Computed values

an O vacancy with added H near the interface of SiO2 on the polar faces of GaN, 5.8 Å into the amorphous SiO2 from interface 1, the Ga face, (0001), of GaN against SiO2; HISS (remark: one site in one model; the passivant doesn't stay bonded at the defect; the defect moves or rebonds away from this site; the same calculation in HSE06 missed its lab check); (+3/+1) charge transition level above the VBM of GaN: 2.45 eV